First-principles data

When SrLaS₂F (space group P4/nmm) is calculated with r²SCAN, the La quadrupolar coupling constant C_Q (absolute value) is 47.1 MHz, the highest La NQR frequency is 10.1 MHz, the principal component of the electric field gradient at the fluorine site is 0.30 ×10²¹ V/m² and the asymmetry parameter of the electric field gradient at F is 0.00.